Calculated properties

Compound, Space group, System, Theory, Remark, Result
gamma′-trinickel aluminide, Pm-3m, uniaxially strained by -1% along [001], EAM (force field), -, volume per atom 11 Å³/atom
Al3NP2, P-4m2, "uniaxially strained by +3% along [001], zero transverse strain", r2SCANh, -, calculated energy gap 1.1 eV
Na2TaBiO6, R3, "+1.6% biaxial strain in the (0001) plane, other dimensions held", HSE06, -, calculated lowest direct bandgap 2.759 eV
Ga2Al3PBi4, R3m, -, HSE06, -, calculated energy gap 0.0 eV
B2PSb, R3m, uniaxially strained by +2% along [11-20], PBEsol, -, volume per atom 15 Å³/atom
intermetallic W5Mo, Cmmm, -, r2SCAN, -, D(E) averaged from about 0.4 eV below to about 0.4 eV above E_F 0.456 states/eV per atom
MoNi3, Pmmm, -, r2SCAN, -, E_f 0.0 eV atom⁻¹
scandium silver sulfide (ScAgS2), P-421m, -, r2SCAN, -, Θ_D (elastic) 343.1 K
silver gallium aluminum telluride (AgGa4AlTe8), P-42m, -, r2SCAN+SOC, -, calculated lowest direct bandgap 0.516 eV
intermetallic Ir2ZnGa, P4/mmm, lattice parameters set to Ir2ZnAl values, PBEsol, -, D(E) averaged from about 0.2 eV below to about 0.2 eV above E_F 0.210 states/eV per atom; ⟨v_F⟩ 10.16 10⁵ m/s; isotropically averaged Drude plasma energy 6.774 eV; in-plane Drude plasma frequency 6.852 eV; Drude ħω_p (c-axis component) 6.614 eV; orientationally averaged ρλ figure of merit 11.12 10⁻¹⁶ Ω m²
scandium nickel aluminum silicide (Sc3NiAl3Si2), P-62m, -, HSE06, -, calculated energy gap 0.0 eV
intermetallic Ba4ZnCd3Sn4, Imm2, -, SOGGA, doubtful: it includes the strain energy of another functional's geometry, excess enthalpy over a mechanical mixture of P63/mmc BaZnSn and P63/mmc BaCdSn 5.754 meV/atom
TiSi3C4, R3m, P = 16 GPa, r2SCAN, -, volume per atom 10 Å³/atom
Al3AgAs2Se2, P-4m2, -, r2SCAN, without LO-TO splitting, highest optical phonon frequency at Γ 404 cm-1
intermetallic Pt3Ni2Au, P4/mmm, P = 10 GPa, LDA, -, magnetic moment 0.2 μ_B/atom
KBrF2, R-3m, -, PBEsol, -, hole effective mass (harmonic mean over directions) 2.148 m_e; stiffness matrix element C11 24.10 GPa; stiffness matrix element C12 12.26 GPa; stiffness matrix element C13 15.84 GPa; stiffness matrix element C33 33.31 GPa
titanium tantalum aluminum carbide (Ti2TaAlC2), P63mc, -, r2SCAN+SOC, -, D(E) averaged from about 0.4 eV below to about 0.4 eV above E_F 0.312 states/eV per atom
cesium sodium platinum hydride (CsNaPtH2), R3m, -, HSE06, -, calculated energy gap 2.7 eV
Y2SeSTe, Imm2, -, LDA, -, maximum phonon frequency at Γ (simulation cell) 272.6 cm-1
MgLaAu2Zn2, P-3m1, -, r2SCAN, -, unit-cell edge length a 4.485 Å; lattice parameter c 7.053 Å; volumetric mass density 9.296 g cm⁻³; ⟨d_NN⟩ 2.765 Å
AgCuGa2O4, P-6m2, -1.2% biaxial strain in the (0001) plane, PET-OMat-S (machine-learned potential), -, strain energy 2.870 meV/atom; ⟨σ_∥⟩ (tension positive) -3.301 GPa
HfCoZn, Cmcm, -, PBEsol+DMFT, -, largest local d moment surviving at long times in the paramagnet 0.079 μB; maximum equal-time d-shell moment 1.395 μB; quasiparticle mass enhancement 1/Z 1.162
intermetallic YRuIr, Imma, -3% equibiaxial strain in (001), PET-OMAD-S (machine-learned potential), -, lowest Γ-point phonon frequency excluding acoustic modes (imaginary reported as negative) 69.99 cm-1
monocalcium aluminate, P21/m, "uniaxially strained by +2.4% along [100], zero transverse strain", PET-OMat-S (machine-learned potential), -, "strain energy 7.216 meV/atom; σ (uniaxial, tension positive) 8.842 GPa"
γ-InSe, R3m, at 4 GPa, r2SCAN+D3(BJ), -, relative change in volume ΔV/V_0 -9.888 %
intermetallic LuIrCoIn, F-43m, -, optB88-vdW+SOC, -, D(E) averaged from about 0.2 eV below to about 0.2 eV above E_F 0.463 states/eV per atom
nickel stannate, R-3, uniaxially strained by -0.75% along [11-20], PET-OMat-S (machine-learned potential), -, volume per atom 11 Å³/atom
ordered Zr0.5Ti0.5B2, P6/mmm, "superlattice, 1/1 stacking", r2SCAN+SOC, -, ρλ along the c-axis 29.85 10⁻¹⁶ Ω m²
Ga3B4P7, I-4m2, P = 6 GPa, r2SCAN, -, lowest Γ-point phonon frequency excluding acoustic modes (imaginary reported as negative) 85.80 cm-1
Ti3MgN2, P63/mmc, -, LDA, -, E_f -1.5 eV atom⁻¹
intermetallic LaRhSn3, I4mm, -, vdW-DF-cx, -, volume per atom 25 Å³/atom
intermetallic Fe2PtPd, Cmmm, -, EAM (force field), -, Voigt–Reuss–Hill shear modulus 58.09 GPa; Young's modulus E in the Hill approximation 158.4 GPa; Poisson's ratio ν_H in the Hill approximation 0.364; longitudinal sound speed in the polycrystalline material 4.530 km s⁻¹; transverse wave speed c_T in a polycrystalline solid 2.097 km s⁻¹; Θ_D (elastic) 299.2 K